Simulation summary

Q: What does TASK on r2SCAN+rVV10 geometries give for a shorted capacitor of polar (Pca21) Hf0.5Zr0.5O2 (001) between W(110) electrodes (8 cation planes thick, ordered alloy, bcc W strained to fit the film, abrupt single-domain model, polarization counted from cubic fluorite, with 1/6 O added for each outermost cation at its top interface, polarized toward the top interface) (remark: not checked against measurements)?
A: The shift of the top interface's electron barrier from the stoichiometric interface's is -0.03 eV.

Q: What does PBEsol on r2SCAN+rVV10 geometries give for a shorted FeCAP made of (001)-oriented Pca21 Hf₀.₅Zr₀.₅O₂ and Mo(110) electrodes (bcc Mo strained to fit an ordered-alloy film of 8 cation layers, sharp interfaces, single domain, P defined relative to cubic fluorite, top-electrode interface with 100% Y substitution in the outermost cation layer and 1/2 O removed per substituent, poled away from the top electrode) (remark: not checked against measurements)?
A: The shift of the top interface's electron barrier from the stoichiometric interface's is 1.31 eV.

Task: estimate the RPBE on r2SCAN+rVV10 geometries result for a shorted capacitor of polar (Pca21) Hf0.5Zr0.5O2 (111) between Ru(0001) electrodes (6 cation planes thick, ordered alloy, hcp Ru strained to fit the film, abrupt single-domain model, polarization counted from cubic fluorite, with Ta in place of all the outermost cations and 1/2 O added for each outermost cation at its top interface, polarized away from the top interface) (remark: not checked against measurements).
Answer: shift of the top interface's electron barrier from the stoichiometric interface's -0.57 eV